HSE06 on r²SCAN geometries gives an O atom (bonded to 2 In and 1 Zn; 3.27 Å from the defect) at interstitial H (charge -1; as H on metal; nearest metals In at 1.7 Å, In at 3.0 Å, Ga at 3.2 Å, In at 3.3 Å and Zn at 3.6 Å) in low-density non-crystalline InGaZnO₄ (mass density 4.75 g/cm³) (remark: such values missed their lab check; a learned potential made the glass; usually not the lowest form at this charge) a quadrupole coupling C_Q of ¹⁷O of 6.04 MHz.